First-principles data

r2SCAN predicts that Mg4Ni2In3 (C2/m) has an interband ε_2 at 3 eV of 16 and an interband ε_2 at 5 eV of 4.0.

r2SCAN predicts that NaPd4P2 (Cmmm) has an interband ε_2 at 3 eV of 9.6 and an interband ε_2 at 5 eV of 3.6.

r2SCAN gives SrPdZn2Al (Imm2) an interband ε_2 at 0.5 eV of 72, an interband ε_2 at 0.75 eV of 51, an interband ε_2 at 1 eV of 46, an interband ε_2 at 1.25 eV of 34, an interband ε_2 at 1.5 eV of 28 and an interband ε_2 at 2 eV of 13.

r²SCAN+rVV10 gives ZrScCa2Sb4 (P2/m, No. 10) an interband ε_2 at 0.5 eV of 20, an interband ε_2 at 0.75 eV of 16, an interband ε_2 at 1 eV of 18, an interband ε_2 at 1.25 eV of 16, an interband ε_2 at 1.5 eV of 14 and an interband ε_2 at 2 eV of 8.5.